Calculated properties

Ga2S3 in I41md, #109, +2% strain along [001], no Poisson relaxation by mTASK -> theoretical minimum direct band gap 4.185 eV [measured: unstrained Ga2S3 (α, monoclinic, Cc): optical gap 3.44 eV]